Computed values

Q: What does PET-MAD-S 1.6 (machine-learned potential) give for a (11-20)-oriented surface of IrF3 (R-3c, no. 167) (12.4 Å thick film)?
A: The surface energy is 1.50 J/m2.